TiP-type ZrAs by r2SCAN => density of states within about 0.2 eV of the Fermi energy 0.323 states/eV per atom